Simulation summary

compound & symmetry & theory & density of states within about 0.4 eV of the Fermi level [states/eV per atom] \\
\hline
PdAg2Cu3Sn6 & P3m1 & GGA-PBEsol & 0.360 \\